First-principles data

When AuSn (space group P6_3/mmc, No. 194) (NiAs-type structure, in tension along [0001], other stresses relaxed) is calculated with r²SCAN, the d_min(Au–Au) at peak stress (neighbor pairs of the unstrained lattice) is 2.99 angstrom, the largest separation of initially neighboring gold atoms at the highest stress reached is 2.99 angstrom, the d_min(Au–Sn) at peak stress (neighbor pairs of the unstrained lattice) is 2.88 angstrom and the max. Au-Sn interatomic distance at max. stress (zero-strain neighbor list) is 2.88 angstrom.